First-principles data

[r²SCAN] TlAuI₆ (C2/m): lattice constant a = 17.04 Å, lattice constant b = 4.712 Å, lattice constant c = 9.869 Å, density = 5.673 g/cm³, mean distance to the nearest neighbour = 2.849 Å, β of the conventional cell = 120.8 °
[HSE03] ScAg4 (I4/m), (110) surface, 9.2 Å film: work function = 4.08 eV